Calculated properties

- gas-phase dissociative electron attachment e⁻ + InMe(NHtBu) → In(NHtBu)⁻ + CH3: PBE0-D3(BJ)//ωB97X-D3(BJ) (remark: not checked against measurements) thermochemical threshold Eth(0 K) 0.63 eV
- gas-phase dissociative electron attachment e⁻ + MoMe → Mo + CH3⁻: r²SCAN-D4//ωB97X-D3(BJ) (remark: not checked against measurements) thermochemical threshold Eth(0 K) 2.07 eV
- electron-impact ion-pair formation from gas-phase IrCl(NH2) yielding IrCl⁺ and NH2⁻: B2GP-PLYP-D3(BJ)//ωB97X-D3(BJ) (remark: not checked against measurements; a ground state's spin is unsure; spin-contaminated) thermochemical threshold Eth(0 K) 11.87 eV
- the gas-phase dissociative ionization e⁻ + BrNO → NBr + O⁺ + 2 e⁻: ωB97M-V//ωB97X-D3(BJ) (remark: not checked against measurements) thermochemical threshold Eth(0 K) 19.22 eV
- gas-phase ion-pair formation e⁻ + AlMe(NMe2) → Al(NMe2)⁺ + CH3⁻ + e⁻: ωB97M-V//ωB97X-D3(BJ) (remark: not checked against measurements) thermochemical threshold Eth(0 K) 9.19 eV
- F⁻ formation from gaseous XeF3 by electron-induced ion-pair dissociation, leaving XeF2⁺: ωB97M-V//ωB97X-D3(BJ) (remark: not checked against measurements) thermochemical threshold Eth(0 K) 9.14 eV
- gas-phase dissociative ionization e⁻ + Ti(NEtMe)3 → Ti(NEtMe)2⁺ (rearranged) + NEtMe + 2 e⁻: B2GP-PLYP-D3(BJ)//ωB97X-D3(BJ) (remark: not checked against measurements) thermochemical threshold Eth(0 K) 8.77 eV
- gas-phase dissociative ionization e⁻ + 1,2,4,5-C6H2F4 → C6H2F3 (SMILES Fc1[c]cc(F)c(F)c1) + F⁺ + 2 e⁻, parent molecule: 1,2,4,5-tetrafluorobenzene: B2GP-PLYP-D3(BJ)//ωB97X-D3(BJ) (remark: this method's mean absolute error is over its lab check's limit) thermochemical threshold Eth(0 K) 22.68 eV
- the gas-phase dissociative electron attachment e⁻ + Mo(MeCp)(CO)(NO) → Mo(MeCp)(CO)⁻ + NO: PBE0-D3(BJ)//ωB97X-D3(BJ) (remark: not checked against measurements; a ground state's spin is unsure) thermochemical threshold Eth(0 K) 2.60 eV
- O⁻ formation from gaseous ReO2Cl by electron-induced ion-pair dissociation, leaving ReOCl⁺: CCSD(T)//ωB97X-D3(BJ) (remark: not checked against measurements; some of this molecule's thresholds have a large triples correction) thermochemical threshold Eth(0 K) 14.41 eV
- gas-phase dissociative ionization e⁻ + Ir(MeCp)(C4H6) → Ir(C4H6) + MeCp⁺ + 2 e⁻, ligand: butadiene: r²SCAN-D4//ωB97X-D3(BJ) (remark: not checked against measurements; a ground state's spin is unsure) thermochemical threshold Eth(0 K) 13.04 eV
- the gas-phase ion-pair formation e⁻ + CrO2Cl(NH2) → CrO2(NH2)⁺ + Cl⁻ + e⁻: B2GP-PLYP-D3(BJ)//ωB97X-D3(BJ) (remark: not checked against measurements) thermochemical threshold Eth(0 K) 9.03 eV
- gas-phase dissociative electron attachment e⁻ + GaMe2(iPr) → GaMe(iPr) + CH3⁻: PBE0-D3(BJ)//ωB97X-D3(BJ) (remark: not checked against measurements) thermochemical threshold Eth(0 K) 3.17 eV
- dissociative attachment process e + GeH2(GeH3) → H + GeH(GeH3)⁻ in the gas phase: PBE0-D3(BJ)//ωB97X-D3(BJ) (remark: not checked against measurements) thermochemical threshold Eth(0 K) 0.83 eV
- the gas-phase ion-pair formation e⁻ + Co(SiCl3)(CO) → Co(CO)⁺ + SiCl3⁻ + e⁻: r²SCAN-D4//ωB97X-D3(BJ) (remark: not checked against measurements) thermochemical threshold Eth(0 K) 7.33 eV
- gas-phase dissociative electron attachment e⁻ + YCl2(OEt) → YCl(OEt)⁻ + Cl: CCSD(T)//ωB97X-D3(BJ) (remark: not checked against measurements) thermochemical threshold Eth(0 K) 4.03 eV
- dissociative electron attachment to gas-phase TeOF4 yielding F⁻ and TeOF3: CCSD(T)//ωB97X-D3(BJ) (remark: not checked against measurements) thermochemical threshold Eth(0 K) 0.15 eV
- dissociative electron attachment to gas-phase CoCl2Br yielding Br⁻ and CoCl2: PBE0-D3(BJ)//ωB97X-D3(BJ) (remark: not checked against measurements) thermochemical threshold Eth(0 K) -1.84 eV
- gas-phase dissociative electron attachment e⁻ + disilazane → SiH3NHSiH2 + H⁻: r²SCAN-D4//ωB97X-D3(BJ) (remark: not checked against measurements) thermochemical threshold Eth(0 K) 2.98 eV
- gas-phase dissociative ionization e⁻ + HfCpMe → HfMe⁺ + Cp + 2 e⁻: r²SCAN-D4//ωB97X-D3(BJ) (remark: not checked against measurements) thermochemical threshold Eth(0 K) 10.67 eV
- gas-phase ion-pair formation e⁻ + SnMe3Br → SnMe2Br⁺ + CH3⁻ + e⁻: ωB97M-V//ωB97X-D3(BJ) (remark: not checked against measurements) thermochemical threshold Eth(0 K) 9.79 eV
- O⁻ formation from gaseous PbOCl by electron-induced ion-pair dissociation, leaving PbCl⁺: CCSD(T)//ωB97X-D3(BJ) (remark: not checked against measurements) thermochemical threshold Eth(0 K) 8.63 eV
- gas-phase dissociative ionization e⁻ + TiCl4(SMe2) → TiCl4 + Me2S⁺ + 2 e⁻: ωB97M-V//ωB97X-D3(BJ) (remark: not checked against measurements) thermochemical threshold Eth(0 K) 9.06 eV
- the gas-phase ion-pair formation e⁻ + HfCp2 → HfCp⁺ + Cp⁻ + e⁻: r²SCAN-D4//ωB97X-D3(BJ) (remark: not checked against measurements; a ground state's spin is unsure) thermochemical threshold Eth(0 K) 8.86 eV
- the gas-phase dissociative electron attachment e⁻ + AlMe(SMe) → Al(SMe) + CH3⁻: CCSD(T)//ωB97X-D3(BJ) (remark: not checked against measurements) thermochemical threshold Eth(0 K) 1.64 eV
- the gas-phase dissociative ionization e⁻ + Ta(vinyl)F4 → Ta(vinyl)F3⁺ + F + 2 e⁻: PBE0-D3(BJ)//ωB97X-D3(BJ) (remark: not checked against measurements) thermochemical threshold Eth(0 K) 12.80 eV
- the gas-phase dissociative ionization e⁻ + nHexNH2 → CH3CH2CH2CH2CH2⁺ (rearranged) + CH2NH2 + 2 e⁻, parent molecule: hexylamine: PBE0-D3(BJ)//ωB97X-D3(BJ) thermochemical threshold Eth(0 K) 10.20 eV
- gas-phase dissociative electron attachment e⁻ + Ta(NtBu)(NEtMe)3 → Ta(NtBu)(NEtMe)2 + NEtMe⁻: r²SCAN-D4//ωB97X-D3(BJ) (remark: not checked against measurements) thermochemical threshold Eth(0 K) 3.24 eV
- e + TiF4(AsH3) → AsH3 + TiF4+ + 2e (dissociative ionization, gas phase): ωB97M-V//ωB97X-D3(BJ) (remark: not checked against measurements) thermochemical threshold Eth(0 K) 14.49 eV
- the gas-phase dissociative electron attachment e⁻ + SiPh(OMe)2 → SiPh(OMe) + OCH3⁻: r²SCAN-D4//ωB97X-D3(BJ) (remark: not checked against measurements) thermochemical threshold Eth(0 K) 1.91 eV
- gas-phase dissociative ionization e⁻ + Si(OH)3(OMe) → Si(OH)2(OMe)⁺ + OH + 2 e⁻: CCSD(T)//ωB97X-D3(BJ) (remark: not checked against measurements) thermochemical threshold Eth(0 K) 12.38 eV
- the gas-phase dissociative ionization e⁻ + Ni(PF3)2 → Ni(PF3) + PF3⁺ + 2 e⁻: B2GP-PLYP-D3(BJ)//ωB97X-D3(BJ) (remark: not checked against measurements) thermochemical threshold Eth(0 K) 13.08 eV